* C4H4ClN3 (P21/c): r²SCAN+rVV10 n-type DOS effective mass 5.0 m_e, effective DOS Nc (T = 300 K) 2.8e+20 cm^-3, energy distance from the lowest conduction band to the next 0.04 eV, mh* 12 m_e, hole density-of-states effective mass 14 m_e, effective density of states at the valence band edge at 300 K 1.3e+21 cm^-3
* O4Pb2Ti (Pnma): r2SCAN n-type DOS effective mass 1.5 m_e, effective DOS Nc (T = 300 K) 4.4e+19 cm^-3, energy distance from the lowest conduction band to the next 0.00 eV, mh* 1.7 m_e, hole density-of-states effective mass 2.8 m_e, effective density of states at the valence band edge at 300 K 1.2e+20 cm^-3